Calculated properties

Crystal & Symmetry & Functional & V/N [Å³/atom] \\
\hline
HoFe4Ni5Si4 & I4/mcm & PBE & 12.3 \\